Computed values

With OFR2, we obtain for IrHo in Pm3̄m, no. 221 (remark: 4f moments left out) an Ir spin moment of 0.00 Bohr magnetons.